Formula & Space group & Case & measured & Functional & Result \\
\hline
B2 ZrRu & Pm-3m & - & formation enthalpy -0.79 eV/atom (calorimetry) & BEEF-vdW, with its ensemble's spread & formation energy from the elements -0.7 eV/atom \\
Rb$_2$AgVS$_4$ & Fddd, No. 70 & using the r2SCAN-rVV10 relaxed structure & - & G0W0@HSE06 & calculated band gap E$_g$ 2.9 eV \\